{"compound": "low-density amorphous InGaZnO₄ (5.24 g/cm³)", "system": "O atom (bonded to 2 Ga and 1 Zn; 3.33 Å from the defect) at interstitial H (charge +1; as a hydroxyl; nearest metals Ga at 2.4 Å, Zn at 2.7 Å, Zn at 2.9 Å, Zn at 2.9 Å and Ga at 3.1 Å)", "method": "LAK on r2SCAN geometries", "remark": "such values missed their lab check; a learned potential made the glass", "C_Q (e²qQ/h) of ¹⁷O [MHz]": -3.66}